Calculated properties

1. potassium sodium arsenide K2NaAs (space group F-43m, #216): HSE calculated direct band gap 1.257 eV
2. C6HfSi4Zr (space group Cm, #8): HISS calculated direct band gap 1.544 eV
3. GeSi2 (space group I41/amd, #141): TPSSh calculated direct band gap 1.020 eV
4. CsS3Si (space group P-1, #2): HISS+SOC (remark: doubtful: the cell's symmetry or starting geometry may have kept it from a lower structure) calculated direct band gap 4.024 eV